Computed values

Compound & System & Theory & Remark & Result \\
\hline
substrate-free ZrO$_2$ film 5 cation layers thick, cut parallel to the (112) plane of the tetragonal P42/nmc crystal & hkl relative to a 3.6 Å × 3.6 Å × 5.2 Å cell, unpassivated, symmetry enforced & r2SCAN+rVV10 & not checked against measurements; keeps its phase only while its symmetry is held & spacing between cation layers 1 and 2 (counted from the surface, mean of both faces) 1.475 Å; spacing between cation layers 2 and 3 (counted from the surface, mean of both faces) 1.942 Å \\
a free-standing (110) film of 6 cation layers cut from tetragonal (P42/nmc) HfO2 & indexed on a 3.6 × 3.6 × 5.2 Å cell, with 1 × (O replaced by NH) on each face per 26 Å² cell & r2SCAN+rVV10 & not checked against measurements; the film left that phase as it relaxed, and what it became depends on the search & spacing between cation layers 1 and 2 (counted from the surface, mean of both faces) 2.593 Å; spacing between cation layers 2 and 3 (counted from the surface, mean of both faces) 2.609 Å; spacing between cation layers 3 and 4 (counted from the surface, mean of both faces) 2.603 Å \\